## Ta11W(010) (Cmmm), 13.9 Å thick
PET-OMat-S (machine-learned potential) results
surface energy: 2.22 J/m2

## RbCaBrI2(010) (P2_1/m), 9.2 Å thick
HISS results
remark: doubtful: it includes the strain energy of another functional's geometry
surface energy: 0.17 J/m2

## Li3LaAs2(10-10) (P-3m1), 7.5 Å thick
PET-OMat-S (machine-learned potential) results
surface energy: 0.98 J/m2

## NaCl-type GaN(110), 13.4 Å thick
PET-OMAD-S (machine-learned potential) results
surface energy: 1.92 J/m2

## UCo(110) (I2_13), 8.8 Å thick
PBEsol+SOC results
remark: doubtful
surface energy: 2.23 J/m2

## Ni2Si(111) (Fm-3m), 9.1 Å thick
vdW-DF3-opt1 results
remark: doubtful: it includes the strain energy of another functional's geometry
surface energy: 1.69 J/m2

## Hf2Ni3Cu4(001) (C2/m), 18.1 Å thick
DFT-HSE06 results
remark: doubtful: it includes the strain energy of another functional's geometry
surface energy: 1.58 J/m2

## SrGeN2(110) (I-42d), 4.0 Å thick
DFT-r2SCAN results
surface energy: 1.13 J/m2

## MgPt5Pd2(100) (I4/mmm), 3.9 Å thick
DFT-r2SCAN results
surface energy: 1.99 J/m2

## MgTiAuAg(110) (F-43m), 4.6 Å thick
DFT-PBEsol results
surface energy: 1.26 J/m2

## In2Al2N3P (P3m1), (11-20) surface, 5.1 Å film
DFT-PBEsol results
surface energy: 0.84 J/m2

## Ba2GaSe(001) (Cmcm), 9.0 Å thick
DFT-PBEsol results
surface energy: 0.62 J/m2

## La2YRhPd2Sn3(010) (Amm2), 6.5 Å thick
MACE-MPA-0 (machine-learned potential) results
surface energy: 0.98 J/m2

## Ag2SiTe3(010) (Imm2), 6.5 Å thick
DFT-r2SCAN results
surface energy: 0.21 J/m2

## Ca2RhZn3(10-10) (P6_3/mmc), 4.6 Å thick
DFT (LDA) results
remark: doubtful: it includes the strain energy of another functional's geometry
surface energy: 1.28 J/m2

## L10 VRh(101), 4.3 Å thick
DFT-r2SCAN results
remark: doubtful: the cells may differ in a second way, such as a distortion that only some of them made, so their differences needn't come from the stated change
surface energy: 2.35 J/m2